Crystal, System, Functional, Remark, Quadrupole coupling C_Q of ¹⁷O [MHz], Field-gradient asymmetry η
amorphous InGaZnO₄ (a-InGaZnO₄), "O atom (neighbours Zn at 1.99 Å (which has 4 O), In at 2.15 Å (4 O), In at 2.18 Å (5 O), In at 2.34 Å (6 O); 1.94 Å from the defect) at an O vacancy (charge +2; the missing O was bonded to 2 In and 2 Zn; nearest metals Zn at 2.0 Å, In at 2.2 Å, In at 2.5 Å, Zn at 2.6 Å and Ga at 3.1 Å)", HSE06 on r²SCAN geometries, such values missed their lab check; a learned potential made the glass; includes a lasting rearrangement of the glass, 3.09, 0.18